Computed values

Task: estimate the B2GP-PLYP-D3(BJ)//ωB97X-D3(BJ) result for the gas-phase ion-pair formation e⁻ + RhCp(chd) → RhCp⁻ + chd⁺ + e⁻ (chd: 1,3-cyclohexadiene) (remark: not checked against measurements; the double hybrid and the other functionals disagree).
Answer: minimum energy thermochemically required for the reaction at 0 K 11.27 eV

Task: estimate the CCSD(T)//ωB97X-D3(BJ) result for electron-attachment-induced CO loss from gas-phase RuCl2(CO)2 giving RuCl2(CO)⁻ (remark: not checked against measurements).
Answer: minimum energy thermochemically required for the reaction at 0 K -1.70 eV